DFT results

* ordered Ba₀.₅Ca₀.₅SbN (space group P4̄m2): r²SCAN+SOC ΔEf -0.37 eV per atom